{"compound": "Aurivillius-phase strontium bismuth tantalate", "space_group": "#36", "system": "B in an interstitial position, with the pure elements as reservoirs", "method": "rev-vdW-DF2 with HSE06 band edges", "remark": "a lower state may be missing; not checked against measurements", "formation energy with Fermi level in mid gap [eV]": -3.92, "most stable charge with Fermi level in mid gap [e]": 3}
{"compound": "ordered Mg0.75Cd0.25Te", "space_group": "#215", "system": "Ag in an interstitial position, an ordered alloy, with the pure elements as reservoirs", "method": "rev-vdW-DF2 with HSE06 band edges", "remark": "a lower state may be missing; not checked against measurements", "formation energy with Fermi level in mid gap [eV]": 0.80, "most stable charge with Fermi level in mid gap [e]": 1}
{"compound": "ordered In0.75Al0.25As", "space_group": "#215", "system": "Au substituting for In, an ordered alloy, with the pure elements as reservoirs", "method": "HSE06", "remark": "not checked against measurements", "formation energy with Fermi level in mid gap [eV]": 2.10, "most stable charge with Fermi level in mid gap [e]": 0.00, "formation energy with Fermi level at valence band top (charge 0) [eV]": 2.10, "formation energy with Fermi level at valence band top (charge -1) [eV]": 2.65, "formation energy with Fermi level at valence band top (charge -2) [eV]": 3.62}
{"compound": "rhombohedral lanthanum aluminate", "system": "W in an interstitial position, with the pure elements as reservoirs", "method": "HSE06", "remark": "a lower state may be missing; the guest may have taken a host atom's site; a hybrid suits this metal reservoir poorly; not checked against measurements", "formation energy with Fermi level in mid gap [eV]": 9.08, "most stable charge with Fermi level in mid gap [e]": 5, "formation energy with Fermi level at valence band top (charge +5) [eV]": -4.62, "formation energy with Fermi level at valence band top (charge +4) [eV]": -1.84}